First-principles data

1. gaseous Bi(iPr)Cl2: PBE0-D3(BJ) dipole moment μ 4.06 D, HOMO energy level -7.21 eV, computed energy difference between the LUMO and the HOMO 5.35 eV, zero-point vibrational energy 249.8 kJ mol⁻¹, S° at T = 298 K 418 J/(mol K), harmonic wavenumber of the strongest infrared band 3028 cm^-1
2. gaseous CuCl(NMe3): PBE0-D3(BJ) dipole moment μ 8.56 D, HOMO energy level -6.52 eV, computed energy difference between the LUMO and the HOMO 5.89 eV, zero-point vibrational energy 327.2 kJ mol⁻¹, S° at T = 298 K 371 J/(mol K), harmonic wavenumber of the strongest infrared band 3012 cm^-1
3. gaseous Si(NMe2)4, name: tetrakis(dimethylamino)silane: ωB97M-V without VV10//ωB97X-D3(BJ) permanent dipole moment 0.00 D
4. gaseous GaC8H17O2, the monomer of Ga2(C4H7O2)2(Et)4 (C4H7O2 has SMILES CC(=O)C(C)[O-]), from the crystal with space group P-1, 2 formula units per primitive cell, hypothetical packing copied from the Al analogue, an ordered model of a disordered crystal: rev-vdW-DF2 permanent dipole moment 3.66 D
5. gaseous AlMe3(thf), name: trimethyl(tetrahydrofuran)aluminium: ωB97M-V without VV10//ωB97X-D3(BJ) permanent dipole moment 5.54 D
6. gaseous WF5(OH): PBE0-D3(BJ) dipole moment μ 3.15 D, HOMO energy level -11.39 eV, computed energy difference between the LUMO and the HOMO 7.47 eV, zero-point vibrational energy 65.9 kJ mol⁻¹, S° at T = 298 K 391 J/(mol K), harmonic wavenumber of the strongest infrared band 700 cm^-1
7. gaseous Zn(OAc)2: PBE0-D3(BJ) dipole moment μ 0.13 D, HOMO energy level -8.35 eV, computed energy difference between the LUMO and the HOMO 7.80 eV, zero-point vibrational energy 269.8 kJ mol⁻¹, S° at T = 298 K 438 J/(mol K), harmonic wavenumber of the strongest infrared band 1587 cm^-1
8. gaseous Ti(SiH3)(OMe)3, name: trimethoxo(silyl)titanium: ωB97M-V without VV10//ωB97X-D3(BJ) permanent dipole moment 3.16 D
9. gaseous GaCp, name: (cyclopentadienyl)gallium: ωB97M-V without VV10//ωB97X-D3(BJ) permanent dipole moment 0.26 D
10. gaseous PHEt, name: ethylhydridophosphorus: ωB97M-V without VV10//ωB97X-D3(BJ) permanent dipole moment 1.35 D
11. free pair of neutral magnesium and technetium atoms, lowest-lying state found, taken as positive with the positive pole at Tc: scalar-relativistic r2SCAN net electric dipole at a pair distance of 0.5 Å 3.03 D, net electric dipole at a pair distance of 0.6 Å 3.82 D, net electric dipole at a pair distance of 0.7 Å 2.03 D, net electric dipole at a pair distance of 0.8 Å 1.62 D, net electric dipole at a pair distance of 0.9 Å 0.33 D, net electric dipole at a pair distance of 1 Å -0.22 D
12. gaseous AlH3(OH2): PBE0-D3(BJ) dipole moment μ 4.48 D, HOMO energy level -7.59 eV, computed energy difference between the LUMO and the HOMO 6.39 eV, zero-point vibrational energy 118.0 kJ mol⁻¹, S° at T = 298 K 282 J/(mol K), harmonic wavenumber of the strongest infrared band 781 cm^-1
13. gaseous ZrCp2(OMe)2: PBE0-D3(BJ) dipole moment μ 0.74 D, HOMO energy level -6.26 eV, computed energy difference between the LUMO and the HOMO 6.00 eV, zero-point vibrational energy 660.3 kJ mol⁻¹, S° at T = 298 K 547 J/(mol K), harmonic wavenumber of the strongest infrared band 1204 cm^-1
14. gaseous Zr(MeCp)Me(OMe), name: methoxo(methyl)(methylcyclopentadienyl)zirconium: ωB97M-V without VV10//ωB97X-D3(BJ) permanent dipole moment 1.54 D
15. gaseous RuOCl4, name: tetrachlorooxoruthenium: ωB97M-V without VV10//ωB97X-D3(BJ) permanent dipole moment 1.05 D
16. gaseous AsH2(NHtBu): PBE0-D3(BJ) dipole moment μ 1.12 D, HOMO energy level -6.76 eV, computed energy difference between the LUMO and the HOMO 6.42 eV, zero-point vibrational energy 405.3 kJ mol⁻¹, S° at T = 298 K 381 J/(mol K), harmonic wavenumber of the strongest infrared band 2109 cm^-1